DFT results

When a Mo atom (in F4Mo; bonded to 4 F, and to Mo of the surface) of reacted MoF6 (split into F4Mo (on Mo) and 2 × F (on Mo)) on bare Mo(110) surface (coverage 0.89 per nm²) is calculated with r2SCAN ΔSCF on r2SCAN+rVV10 geometries (remark: its lab check passed, but had no case like this; other products may be lower; less sure for a transition metal in a compound), the E_B(Mo 3d5/2) (E_F = 0, calibrated to one experimental line) is 228.96 eV, the Mo 3d5/2 binding energy shift relative to the substrate peak is 1.06 eV, the initial-state component of the Mo 3d5/2 binding energy shift with respect to the substrate line is 1.55 eV and the final-state (screening) contribution to the Mo 3d5/2 binding energy shift from the substrate line is -0.49 eV.